{"formula": "cubic diamond (C)", "case": "(001) biaxial strain, ε = -0.8%", "expt.": "C (diamond, Fd-3m): hole mass = 1.1 m_e (single crystal, effective mass from Hall data, natural p-type, Hall measurements)", "xc": "WC", "reciprocal of the direction-averaged inverse hole effective mass [m_0]": 0.343, "strain energy [meV/atom]": 2.592, "avg. in-plane stress (+ = tension) [GPa]": -9.216}
{"formula": "hcp Hf", "xc": "r2SCAN", "N(E) within ~0.2 eV of EF [states/eV per atom]": 0.671}